Calculated properties

Crystal  Symmetry  Case  Functional  Result
lanthanum iron silicide (LaFeSi)  #129  uniaxial [110] strain of -0.5%  DFT-PBEsol  lowest optical-branch frequency at the BZ center (negative for an imaginary mode) 97.43 cm-1
Mg$_{2}$Cd$_{2}$Se$_{3}$Te  #8  biaxial ε$_{∥}$ = -1.2%, (001) plane  DFT-PBE  computed E$_{g}$^dir 0.973 eV